{"formula": "CoO₂", "sg": "I4₁/amd", "xc": "r2SCAN+U", "E_form [eV/atom]": -0.79}
{"formula": "Fe₂B", "sg": "Pnnm", "xc": "DFT (PBE)", "E_form [eV/atom]": -0.05, "measured": "Fe2B (I4/mcm): formation enthalpy = -17 kcal/mol (298 K)"}